{"compound": "Ga4V2Zr", "space_group": "#139", "system": "point defect Hf_Zr, 1 in 4", "method": "PBEsol", "substitutional energy [eV]": 0.4}